{"compound": "a-In–Ga–Zn–O with cation ratio In:Ga:Zn = 1:3:6", "system": "Ga atom (bonded to 4 O; 3.49 Å from the defect) at an O vacancy (charge +2; the missing O was bonded to 1 Ga and 3 Zn; nearest metals Zn at 2.3 Å, Zn at 2.5 Å, Zn at 2.6 Å, Ga at 2.8 Å and Zn at 3.2 Å)", "method": "r²SCAN", "remark": "such values missed their lab check; a learned potential made the glass; includes a lasting rearrangement of the glass", "⁷¹Ga quadrupole coupling constant (C_Q) [MHz]": 19.9, "η_Q": 0.28}
{"compound": "h-BN", "space_group": "P6₃/mmc", "system": "pair made of N on the B site and a C-on-B substitution, at the measured lattice, charge 0, spin 1/2, about C1 symmetry, nucleus: N with 1 C at 1.28 Å and 1 B at 1.44 Å, 2.21 Å from the atom with the most spin", "method": "HSE", "¹⁴N principal hyperfine coupling constant (smallest in magnitude) [MHz]": 29.8, "principal component of A(¹⁴N) with the second-largest magnitude [MHz]": 30.8, "largest-magnitude principal value of the ¹⁴N hyperfine tensor [MHz]": 41.3, "core contribution to A_iso(¹⁴N) [MHz]": -2.17}
{"compound": "cubic Y2O3", "space_group": "Ia-3", "system": "Ca on Y's site next to interstitial H, charge 0, C1 symmetry, local vibrational mode: the 2nd highest of 3, a bend or wag of H across its bond to O", "method": "r²SCAN", "harmonic vibrational frequency [cm-1]": 939, "harmonic LVM frequency ω after D-for-H substitution at the defect [cm-1]": 688, "harmonic wavenumber after ¹⁶O → ¹⁸O isotopic substitution of one oxygen atom 0.98 Å from the defect's hydrogen [cm-1]": 938}
{"compound": "gaseous Ru(CO)4(NH3)", "system": "name: amminetetracarbonylruthenium", "method": "G0W0@ωB97X-D3(BJ)//ωB97X-D3(BJ)", "remark": "not checked against measurements", "BE of occupied level 1 (levels counted from the highest, degeneracies grouped) [eV]": 7.7, "BE of occupied level 2 (levels counted from the highest, degeneracies grouped) [eV]": 9.4, "BE of occupied level 3 (levels counted from the highest, degeneracies grouped) [eV]": 13.3, "BE of occupied level 4 (levels counted from the highest, degeneracies grouped) [eV]": 14.5, "BE of occupied level 5 (levels counted from the highest, degeneracies grouped) [eV]": 15.2, "BE of occupied level 6 (levels counted from the highest, degeneracies grouped) [eV]": 15.7}